DFT results

| Formula | Symmetry | Theory | Density of states within about 0.2 eV of the Fermi level [states/eV per atom] |
|---|---|---|---|
| Pt2Ni2GeSi3 | Pm | DFT-PBEsol | 0.263 |